Computed values

Compound, Symmetry, System, Theory, Result
PdNi3In6, #156, "point defect V_In^{×} (site 4 of 6), 30 atoms per supercell", r2SCAN meta-GGA, mean outward shift of the defect site's first shell of neighbours -0.094 Å; largest shift of a host atom 0.314 Å
CsTe, Pbam, "Bi substituting for Te, 1 in 16", HSE06 hybrid DFT, theoretical widest gap near the Fermi level 0.834 eV; theoretical gap between filled and empty levels 0.834 eV; net spin moment of the cell 1 μB; largest spin moment on one atom 0.303 μB